At the PET-OMAD-S (machine-learned potential) level, TiPtSiGe (space group Pmc21) (+1.5% biaxial strain in the (001) plane) (remark: doubtful: it relaxed to a cell whose proportions differ from the given one's by over 8%) shows an energy relative to the unstrained structure of 3.847 meV/atom and an average in-plane stress (tensile positive) of 2.590 GPa.